{"formula": "Ti4MoPd", "sg": "P4/mmm, no. 123", "xc": "r2SCAN", "magnitude of C_Q(Pd) [MHz]": 138, "highest Pd NQR frequency [MHz]": 41.4}